Simulation summary

Calculations on the PFO adsorbate on Rh(100) with rev-vdW-DF2 yield a shortest interfacial O–Rh bond, adsorbate O to surface Rh of 2.20 Å, a shortest interfacial P–Rh bond, adsorbate P to surface Rh of 2.22 Å, a d_O–P of the adsorbed species of 1.60 Å and a d_P–F of the adsorbed species of 1.59 Å.